Calculated properties

dimerized Si$_{0.5}$Ge$_{0.5}$(100)-(2×1) with all dimer atoms singly capped by hydrogen, etch step (*Si)2(*SiH)Ge(OH) + H2O(g) → (*Si)(*SiH)Ge(OH)2 + *SiH (H2O breaking the Ge-Si back bond), Ge center, neighbors before reaction O (1.81 Å), Si (2.40 Å), Si (2.42 Å) and Si (2.46 Å), scission of the 2.42 Å bond, 1.22 nm² cell by r2SCAN+rVV10 (remark: its k-points omit Γ, so the gap may be too wide; one random arrangement of the alloy) → highest occupied level of the slab (before the step, relative to vacuum) -5.10 eV, lowest unoccupied level of the slab (before the step, relative to vacuum) -3.44 eV
Ni(CO)$_3$ on Al/Ni-terminated NiAl(110) with 5.3 preadsorbed Al(CH$_3$) per nm², in-plane cell area 0.94 nm² by rev-vdW-DF2 (remark: this method missed its lab check on clean surfaces) → formation energy (against Ni(s), CH4(g), H2O(g) and H2(g)) 4.73 eV, change in adsorption energy from the clean surface (positive if weaker) 0.20 eV
gas-phase reaction GeCl3(dmp) → GeCl3 + dmp, dmp: 3-dimethylaminopropyl by ωB97M(2)//PBE0-D3(BJ) (remark: not checked against measurements) → bond dissociation enthalpy at 298 K 344.6 kJ/mol
gaseous FeOCl⁺, quintet, cation of: chlorooxoiron by PBE0-D3(BJ)//ωB97X-D3(BJ) (remark: the triplet is spin-contaminated, so the true gap may differ much) → electronic energy of the triplet relative to the quintet 0.50 eV
amorphous SiO$_2$ with a surface OH density of 4.1 nm⁻², band of the Si-O stretch of O bonded to Hf and Si (mixed with the antisymmetric Hf-O stretch of O bonded to Hf and Si; the 2nd highest in wavenumber of 3 such; one mode per cell) at the reacting site after the step O-H* + (O)2HfCl2* → (O)3HfCl* + HCl (earlier: HfCl4 binds at O-H and loses Cl as HCl, then the grafted group loses Cl as HCl to another O-H), in-plane cell area of 1.5 nm² by rev-vdW-DF2 (remark: not checked against measurements; one small patch, and a learned potential made the glass; the product may have lower forms) → infrared intensity (per cell, field normal to the surface) 5.5 km/mol
a single Cl adatom on bare NiSi(010), in the setting Pnma, whose b is the shortest axis by r2SCAN+rVV10 (remark: probably depends on the cell's size; the thin slab distorts; the surface is metastable, as it has a lower form) → distance to the nearest Si atom (at its lowest site) 2.09 Å, height above the clean surface's outermost atom (at its lowest site) 2.05 Å, Bader charge (at its lowest site) -0.78 e, magnitude of its Hirshfeld spin moment (at its lowest site) 0.00 μB
Cu(100), with half a layer of Cl in fourfold hollows (c(2×2)), reaction Cl* + H2 → H* + HCl, A = 1.01 nm² per cell by RPBE//r2SCAN+rVV10 (remark: r2SCAN+rVV10 missed its lab check on barriers) → activation barrier (from the adsorbed state) 1.46 eV, transition-state energy (relative to the separated reactants) 1.49 eV
uncharged aqueous species [SbCl$_5$(H$_2$O)], octahedral, S = 0 by ωB97M-V/SMD//B3LYP-D4 with no outer waters → HOMO energy -11.027 eV, LUMO energy (may be a diffuse state) -2.605 eV, continuum solvation energy -59.4 kJ/mol, dipole moment 7.69 D
intermediate in the aqueous cleavage of the Si-O bond of Si(OSiH3)(CH3)2-OSiH3 (a cluster model of a low-k organosilicate) by OH⁻, 3 further explicit waters, etchant at 1 mol/L, associative path; at this point: adduct by ωB97M-V/SMD//B3LYP-D4 → Si-O Wiberg bond order (bond to the leaving group) 0.48, intrinsic atomic orbital charge on the central Si 1.63 e, intrinsic atomic orbital charge on the leaving O -1.02 e
Zr in place of Hf at the 180° domain wall on (010) in polar orthorhombic (Pca21) HfO2, with the tetragonal pattern reversed and the polar layers in register, which is locally Pbca, at +1% biaxial strain across the polar axis, charge 0, defect at (0, 0, 0) of the non-polar parent's cell, one defect per 53 Å² of wall, wall moving with oxygen crossing the cation plane by LDA on r2SCAN+rVV10 geometries (remark: not checked against measurements) → barrier for the wall to step through the defect (easier direction) 0.856 eV, barrier for the wall to step through the defect (harder direction) 0.861 eV, highest overall climb for the wall to pass the defect (easier direction) 0.862 eV, highest overall climb for the wall to pass the defect (harder direction) 0.864 eV, barrier for the same area of wall without the defect 0.855 eV
O vacancy near the interface of SiO$_2$ on the polar faces of GaN, 5.9 Å into amorphous SiO$_2$ from interface 2 (N face, (000-1), of GaN), site bonded to 2 Si by TASK (remark: one site in one model; a metastable level in HSE06; includes a wider rearrangement of the stack; not converged with the cell's size; the same calculation in HSE06 missed its lab check) → transition level above valence band of GaN (+2/+1) 2.34 eV, transition level above valence band of GaN (+1/0) 2.10 eV
low-density non-crystalline InGaZnO$_4$ (mass density 5.24 g/cm³), O atom (bonded to 2 Ga and 1 Zn; 3.88 Å from the defect) at an O vacancy holding one H (charge +1; as H on metal; the missing O was bonded to 2 Ga and 1 Zn; nearest metals Ga at 1.7 Å, Ga at 1.8 Å, Zn at 3.4 Å, Ga at 3.9 Å and In at 3.9 Å) by LAK on r2SCAN geometries (remark: such values missed their lab check; a learned potential made the glass) → quadrupole coupling C_Q of ¹⁷O 4.96 MHz